Q: What does r2SCAN+D3(BJ) give for the (001) surface plane of Ag2CO3 (P21/m, monoclinic) (4.9 Å thick film)?
A: The electron affinity (EA) is 4.14 eV.